{"formula": "amorphous mixed oxide of indium, gallium and zinc in the atomic proportions 2:1:3", "case": "In atom (bonded to 4 O; to 5 O without the defect; 2.46 Å from the defect) at an O vacancy (charge +2; the missing O was bonded to 2 In and 1 Zn; nearest metals In at 2.3 Å, In at 2.5 Å, Zn at 2.8 Å, Ga at 2.9 Å and Ga at 3.0 Å)", "xc": "LAK on r2SCAN geometries", "remark": "such values missed their lab check, which had only other elements; a learned potential made the glass", "¹¹⁵In nuclear quadrupole coupling constant (C_Q) [MHz]": 240}
{"formula": "amorphous In-Ga-Zn oxide (In:Ga:Zn = 3:1:1)", "case": "In atom (with a share of the trapped electrons; neighbours O at 2.15, 2.17 and 2.26 Å; nearest metal Zn at 2.52 Å; 2.68 Å from the defect) at interstitial H (charge -1; as a hydroxyl; nearest metals In at 2.4 Å, In at 2.7 Å, In at 2.7 Å, In at 3.0 Å and Ga at 3.2 Å)", "xc": "LAK on r2SCAN geometries", "remark": "such values missed their lab check, which had only other elements; a learned potential made the glass; the structure isn't a minimum in HSE06; it may ionize in a larger cell; metals trap two of the electrons, and in HSE06 such forms are almost never as stable as charge +1", "¹¹⁵In nuclear quadrupole coupling constant (C_Q) [MHz]": -311, "electric field gradient asymmetry parameter": 0.81}
{"formula": "a-In-Ga-O (cation ratio In:Ga = 3:1)", "case": "In atom (bonded to 6 O at 2.05 to 2.62 Å), quenched structure 5, no defects", "xc": "r2SCAN with semicore states", "remark": "such values missed their lab check, which had only other elements; a learned potential made the glass; the sign means little, as η is near 1", "¹¹⁵In nuclear quadrupole coupling constant (C_Q) [MHz]": 305}
{"formula": "a-In-Zn-O (cation ratio In:Zn = 2:1)", "case": "In atom (bonded to 6 O; 2.88 Å from the defect) at interstitial H (charge -1; as a hydroxyl; nearest metals Zn at 2.5 Å, Zn at 2.6 Å, In at 2.7 Å, In at 2.8 Å and In at 2.9 Å)", "xc": "LAK on r2SCAN geometries", "remark": "such values missed their lab check, which had only other elements; a learned potential made the glass; metals trap two of the electrons, and in HSE06 such forms are almost never as stable as charge +1; includes a lasting rearrangement of the glass", "¹¹⁵In nuclear quadrupole coupling constant (C_Q) [MHz]": -188}
{"formula": "amorphous In-Ga-Zn oxide (In:Ga:Zn = 5:1:6)", "case": "In atom (bonded to 4 O and 1 H; to 5 O without the defect; 2.17 Å from the defect) at an O vacancy holding two H (charge +2; as one H on metal and a hydroxyl; the missing O was bonded to 2 In and 1 Ga; nearest metals Ga at 1.8 Å, In at 2.3 Å, In at 2.4 Å, Zn at 3.4 Å and Zn at 3.7 Å)", "xc": "HSE06 on r2SCAN geometries", "remark": "such values missed their lab check, which had only other elements; a learned potential made the glass", "¹¹⁵In nuclear quadrupole coupling constant (C_Q) [MHz]": -356}
{"formula": "a-In-Zn-O (cation ratio In:Zn = 1:2)", "case": "In atom (bonded to 6 O at 2.10 to 2.46 Å), quenched structure 5, no defects", "xc": "r2SCAN with semicore states", "remark": "such values missed their lab check, which had only other elements; a learned potential made the glass", "¹¹⁵In nuclear quadrupole coupling constant (C_Q) [MHz]": 153}
{"formula": "a-In-Zn-O (cation ratio In:Zn = 5:1)", "case": "In atom (with a share of the trapped electrons; neighbours O at 2.20, 2.24, 2.25 and 2.26 Å; nearest metal In at 2.98 Å; 2.81 Å from the defect) at interstitial H (charge -1; as a hydroxyl; nearest metals Zn at 2.5 Å, Zn at 2.7 Å, In at 2.8 Å, In at 2.8 Å and In at 2.9 Å)", "xc": "r²SCAN", "remark": "such values missed their lab check, which had only other elements; a learned potential made the glass; it may ionize in a larger cell; metals trap two of the electrons, and in HSE06 such forms are almost never as stable as charge +1", "¹¹⁵In nuclear quadrupole coupling constant (C_Q) [MHz]": 122, "electric field gradient asymmetry parameter": 0.89}
{"formula": "amorphous InGaZnO4 generated with a cooling rate of 3 K/ps", "case": "In atom (bonded to 5 O; to 4 O without the defect; 3.52 Å from the defect) at an O vacancy holding one H (charge -1; as H on metal; the missing O was bonded to 3 Ga; nearest metals Ga at 1.7 Å, Ga at 2.0 Å, Ga at 2.2 Å, Ga at 3.0 Å and Zn at 3.3 Å)", "xc": "r²SCAN", "remark": "such values missed their lab check, which had only other elements; a learned potential made the glass; metals trap two of the electrons, and in HSE06 such forms are almost never as stable as charge +1", "¹¹⁵In nuclear quadrupole coupling constant (C_Q) [MHz]": -153, "electric field gradient asymmetry parameter": 0.52}
{"formula": "amorphous mixed oxide of indium, gallium and zinc in the atomic proportions 1:4:1", "case": "In atom (with a share of the trapped electrons; neighbours O at 2.19 and 2.22 Å; nearest metal Ga at 3.28 Å; 2.49 Å from the defect) at an O vacancy holding one H (charge -1; as H on metal; the missing O was bonded to 1 In and 2 Ga; nearest metals Ga at 1.8 Å, Ga at 2.0 Å, In at 2.5 Å, Zn at 3.3 Å and Ga at 3.4 Å)", "xc": "LAK on r2SCAN geometries", "remark": "such values missed their lab check, which had only other elements; a learned potential made the glass; it may ionize in a larger cell; metals trap two of the electrons, and in HSE06 such forms are almost never as stable as charge +1", "¹¹⁵In nuclear quadrupole coupling constant (C_Q) [MHz]": 326, "electric field gradient asymmetry parameter": 0.68}
{"formula": "a-In-Ga-O (cation ratio In:Ga = 2:1)", "case": "In atom (bonded to 5 O; 3.65 Å from the defect) at an O vacancy holding two H (charge +2; as one H on metal and a hydroxyl; the missing O was bonded to 2 In and 1 Ga; nearest metals Ga at 1.9 Å, In at 2.2 Å, In at 2.2 Å, In at 3.4 Å and In at 3.7 Å)", "xc": "LAK on r2SCAN geometries", "remark": "such values missed their lab check, which had only other elements; a learned potential made the glass", "¹¹⁵In nuclear quadrupole coupling constant (C_Q) [MHz]": 318}
{"formula": "amorphous mixed oxide of indium, gallium and zinc in the atomic proportions 3:2:1", "case": "In atom (neighbours O at 2.08, 2.12, 2.12, 2.23 and 2.31 Å; nearest metal Ga at 3.03 Å; 2.24 Å from the defect) at an O vacancy (charge +2; the missing O was bonded to 1 In, 1 Ga and 1 Zn; nearest metals In at 2.2 Å, Ga at 2.5 Å, Zn at 2.7 Å, Zn at 2.7 Å and In at 3.5 Å)", "xc": "HSE06 on r2SCAN geometries", "remark": "such values missed their lab check, which had only other elements; a learned potential made the glass", "¹¹⁵In nuclear quadrupole coupling constant (C_Q) [MHz]": -266, "electric field gradient asymmetry parameter": 0.43}
{"formula": "amorphous In-Ga-Zn oxide (In:Ga:Zn = 10:1:1)", "case": "In atom (bonded to 5 O; to 6 O without the defect; 2.37 Å from the defect) at an O vacancy (charge +2; the missing O was bonded to 4 In; nearest metals In at 2.2 Å, In at 2.4 Å, In at 2.7 Å, In at 2.8 Å and In at 3.5 Å)", "xc": "r²SCAN", "remark": "such values missed their lab check, which had only other elements; a learned potential made the glass; the sign means little, as η is near 1", "¹¹⁵In nuclear quadrupole coupling constant (C_Q) [MHz]": 165, "electric field gradient asymmetry parameter": 0.94}
{"formula": "a-In-Ga-O (cation ratio In:Ga = 1:2)", "case": "In atom (bonded to 5 O; to 6 O without the defect; 2.47 Å from the defect) at an O vacancy (charge +2; the missing O was bonded to 1 In and 2 Ga; nearest metals Ga at 2.0 Å, Ga at 2.3 Å, In at 2.5 Å, Ga at 2.9 Å and Ga at 3.1 Å)", "xc": "LAK on r2SCAN geometries", "remark": "such values missed their lab check, which had only other elements; a learned potential made the glass", "¹¹⁵In nuclear quadrupole coupling constant (C_Q) [MHz]": -201}
{"formula": "a-In-Ga-O (cation ratio In:Ga = 1:1)", "case": "In atom (bonded to 5 O; to 6 O without the defect; 3.83 Å from the defect) at an O vacancy holding one H (charge -1; as H on metal; the missing O was bonded to 1 In and 2 Ga; nearest metals Ga at 1.7 Å, In at 2.0 Å, Ga at 3.0 Å, Ga at 3.5 Å and Ga at 3.5 Å)", "xc": "HSE06 on r2SCAN geometries", "remark": "such values missed their lab check, which had only other elements; a learned potential made the glass; it may ionize in a larger cell; metals trap two of the electrons, and in HSE06 such forms are almost never as stable as charge +1; includes a lasting rearrangement of the glass", "¹¹⁵In nuclear quadrupole coupling constant (C_Q) [MHz]": 362}
{"formula": "amorphous mixed oxide of indium, gallium and zinc in the atomic proportions 5:1:3", "case": "In atom (bonded to 5 O and 1 H; to 6 O without the defect; 2.00 Å from the defect) at an O vacancy holding one H (charge +1; as H on metal; the missing O was bonded to 3 In and 1 Zn; nearest metals Zn at 1.9 Å, In at 2.1 Å, In at 2.2 Å, In at 2.8 Å and Zn at 3.0 Å)", "xc": "r²SCAN", "remark": "such values missed their lab check, which had only other elements; a learned potential made the glass", "¹¹⁵In nuclear quadrupole coupling constant (C_Q) [MHz]": 130, "electric field gradient asymmetry parameter": 0.37}
{"formula": "amorphous In-Zn oxide (In:Zn = 1:1)", "case": "In atom (bonded to 6 O; 3.82 Å from the defect) at an O vacancy (charge 0; the missing O was bonded to 2 In and 2 Zn; nearest metals Zn at 1.7 Å, In at 1.8 Å, In at 2.1 Å, Zn at 2.3 Å and Zn at 3.0 Å)", "xc": "HSE06 on r2SCAN geometries", "remark": "such values missed their lab check, which had only other elements; a learned potential made the glass", "¹¹⁵In nuclear quadrupole coupling constant (C_Q) [MHz]": 259}
{"formula": "amorphous mixed oxide of indium, gallium and zinc in the atomic proportions 2:3:1", "case": "In atom (with a share of the trapped electrons; neighbours O at 2.11, 2.12 and 2.12 Å; nearest metal In at 2.70 Å; 3.25 Å from the defect) at interstitial H (charge -1; as a hydroxyl; nearest metals Ga at 2.4 Å, Ga at 2.5 Å, In at 2.6 Å, Ga at 2.8 Å and In at 3.2 Å)", "xc": "LAK on r2SCAN geometries", "remark": "such values missed their lab check, which had only other elements; a learned potential made the glass; the structure isn't a minimum in HSE06; metals trap two of the electrons, and in HSE06 such forms are almost never as stable as charge +1", "¹¹⁵In nuclear quadrupole coupling constant (C_Q) [MHz]": -222, "electric field gradient asymmetry parameter": 0.74}
{"formula": "In2O3 (amorphous)", "case": "In atom (bonded to 6 O; 3.81 Å from the defect) at an O vacancy holding one H (charge +1; as H on metal; the missing O was bonded to 4 In; nearest metals In at 2.0 Å, In at 2.4 Å, In at 2.5 Å, In at 2.6 Å and In at 3.4 Å)", "xc": "HSE06 on r2SCAN geometries", "remark": "such values missed their lab check, which had only other elements; a learned potential made the glass", "¹¹⁵In nuclear quadrupole coupling constant (C_Q) [MHz]": 178}
{"formula": "amorphous mixed oxide of indium, gallium and zinc in the atomic proportions 4:1:1", "case": "In atom (bonded to 5 O; 3.91 Å from the defect) at an O vacancy (charge 0; the missing O was bonded to 3 In and 1 Zn; nearest metals In at 1.9 Å, In at 2.2 Å, Zn at 2.5 Å, In at 2.6 Å and Ga at 3.2 Å)", "xc": "r²SCAN", "remark": "such values missed their lab check, which had only other elements; a learned potential made the glass", "¹¹⁵In nuclear quadrupole coupling constant (C_Q) [MHz]": 170, "electric field gradient asymmetry parameter": 0.16}